ZnGeO3 [Pnma], Cu_Ge, 1 in 8 | vdW-DF-cx | net μ_spin per cell: 1 Bohr magnetons | highest spin moment of any atom: 0.380 Bohr magnetons
AlAg6 [R-3], neutral V_Ag, 28-atom cell | HISS | DOS near E_F (about ±0.4 eV): 0.239 states/eV per atom
K2WCl4Br2 [I4/m], Nb substituting for W, 1 in 4 | DFT (PBEsol) (remark: doubtful: the cells may be in different spin or electronic states, so their differences needn't come from the stated change) | DOS near E_F (about ±0.4 eV): 0.774 states/eV per atom
Al2Ru3W, thin (110)-oriented layer, about 8 Å thick ({110} on the underlying cubic axes) | HISS | WF: 4.98 eV
AlNb2Sb3 [P-4m2], neutral He_i, 24-atom cell, from the pure elements | DFT-LDA (remark: doubtful: it includes the strain energy of another functional's geometry) | defect formation energy: 2.20 eV
WTa3Se8, neutral V_Se (site 3 of 4) in a sheet, 36-atom cell | HSE06 hybrid DFT (remark: doubtful: a label or description may not fit the structure that was computed) | WF: 5.59 eV
SnLa2O [P4/nmm] | r2SCAN meta-GGA | cell volume per atom: 26.7 Å^3/atom
Zn3HgCd2Te6 [P31m] | HSE06 hybrid DFT | ΔH_f: -0.53 eV atom⁻¹
tetragonal MoSrO4, Ce_Mo, 1 in 4 | r²SCAN0 | calculated widest band gap in the vicinity of the Fermi level: 3.020 eV | calculated electronic gap between occupied and empty levels: 1.908 eV | net μ_spin per cell: 2 Bohr magnetons | highest spin moment of any atom: 0.435 Bohr magnetons
CrHfN [P4/nmm], Mn_Cr, 1 in 8 | DFT-LDA | DOS near E_F (about ±0.4 eV): 0.537 states/eV per atom | spin polarization near the Fermi level: 0.64 % | net μ_spin per cell: 0.165 Bohr magnetons | highest spin moment of any atom: 0.447 Bohr magnetons
(001) Nb2TaGe6 surface [C222], 20.2 Å film | rev-vdW-DF2 | DOS near E_F (about ±0.2 eV): 0.553 states/eV per atom
K2AuP [Cmcm], Pb substituting for Au, 1 in 8 | HSE06 hybrid DFT (remark: doubtful: it includes the strain energy of another functional's geometry) | substitution energy: 2.03 eV
(010) TlCs2As surface [Amm2], 5.6 Å film | r2SCAN meta-GGA | ionization potential (IP): 1.59 eV
GaHgTeI [P3m1], nanosheet, 1 layer | HSE06+D3 | calculated E_g: 2.39 eV
HgScCsF6 [P312], neutral O_i, 27-atom cell | DFT (PBEsol) | calculated widest band gap in the vicinity of the Fermi level: 2.913 eV | calculated electronic gap between occupied and empty levels: 2.913 eV
(010) GaCdCuS3 surface [Cm], 3.8 Å film | DFT (PBEsol) | ionization potential (IP): 5.30 eV
ZnN6 [P1] | HSE12s | calculated widest band gap in the vicinity of the Fermi level: 5.158 eV | calculated electronic gap between occupied and empty levels: 5.158 eV
(11-20) Ge5SSe3Te surface [R3m], 5.9 Å film | HSE06 hybrid DFT | ionization potential (IP): 5.35 eV
perovskite TiLaO3 [Pnma], H_O (4-fold site), 1 in 24 | r2SCAN meta-GGA | DOS near E_F (about ±0.4 eV): 0.461 states/eV per atom
HfSeTe [Pm], Sb substituting for Se (site 2 of 4), 1 in 8 | r²SCAN+D3(BJ) | DOS near E_F (about ±0.4 eV): 0.197 states/eV per atom
Zn4Cd2Mg6Te9S3 [Pm] | r2SCAN meta-GGA | direction-averaged hole mass m_h (harmonic mean): 0.394 m_0
In3Ni3Lu2Y [Amm2] | optPBE-vdW (remark: doubtful: it includes the strain energy of another functional's geometry) | ΔH_mix relative to YNiIn (P-62m) and LuNiIn (P-62m): 1.121 meV/atom
(11-20) NiPdFeMn surface [P3m1], 5.1 Å film | r2SCAN meta-GGA (remark: doubtful) | surface formation energy: 1.90 J/m^2
(11-20) In4PSb3 surface [R3m], 9.0 Å film | HSE06 hybrid DFT (remark: doubtful: it includes the strain energy of another functional's geometry) | surface formation energy: 0.39 J/m^2
Al3N2P [Cm], neutral N vacancy (site 4 of 4), 36-atom cell | r2SCAN meta-GGA | avg. 1NN radial relaxation around the defect (+ outward, − inward): 0.186 Å | maximum host-atom displacement: 0.800 Å
Ca6GaAl [I4/mmm], (100) surface, 13.1 Å film | HSE06 hybrid DFT (remark: doubtful) | DOS near E_F (about ±0.2 eV): 0.619 states/eV per atom
pyrite-type SnO2 [Pa-3], Ca_Sn, 1 in 16 | r2SCAN meta-GGA | net μ_spin per cell: 2 Bohr magnetons | highest spin moment of any atom: 0.189 Bohr magnetons
In3Cu2Co2Sb3 [P3m1], (11-20) surface, 8.3 Å film | HSE06 hybrid DFT (remark: doubtful: it includes the strain energy of another functional's geometry) | surface formation energy: 0.86 J/m^2
SnZr2Hf2S10 [P-1], neutral Sn_Zr, 30-atom cell | r²SCAN+D3(BJ) | avg. 1NN radial relaxation around the defect (+ outward, − inward): 0.000 Å | maximum host-atom displacement: 0.172 Å
NiPtSr2O6 [R-3], neutral V_O, 40-atom cell | DFT (PBEsol) | DOS near E_F (about ±0.4 eV): 0.638 states/eV per atom
(110) Al3AgY4 surface [P4/mmm], 12.6 Å film | DFT (PBEsol) | DOS near E_F (about ±0.2 eV): 0.711 states/eV per atom
(010) AlGa3SeTe5 surface [Cm], 6.2 Å film | HSE06 hybrid DFT | ionization potential (IP): 5.77 eV